Simulation summary

- amorphous Si2N2O with surface coverages of 1.7 nm⁻² for NH2, 3.4 nm⁻² for OH and 3.4 nm⁻² for NH, full inhibitor layer of butanethiol (bound by BuSH + NH2* → C4H9S* + NH3), A = 1.18 nm², θ = 1.7 molecules nm⁻²: r2SCAN+rVV10 (remark: another form might fill its gaps; one patch of a glass that a learned potential made; the slab has a lower form; this layer may not form) mean length of the S-Si bonds to the surface 2.10 Å, mean Bader charge of a molecule's largest adsorbed fragment -0.70 e, change in the cell's dipole moment from the uninhibited surface (positive if its positive end points outward) -0.23 e Å
- amorphous SiO2 with 4.1 OH per nm², full inhibitor layer of CF3C2H4SH (bound by CF3C2H4SH + OH* → C3H4SF3* + H2O), 1.45 nm² cell, 3.4 molecules per nm²: r2SCAN+rVV10 (remark: one patch of a glass that a learned potential made; the full layer is unfavourable at 200 °C and 100 Pa; the slab has a lower form; this layer may not form) mean length of the S-Si bonds to the surface 2.11 Å, mean Bader charge of a molecule's largest adsorbed fragment -0.70 e, change in the cell's dipole moment from the uninhibited surface (positive if its positive end points outward) -0.30 e Å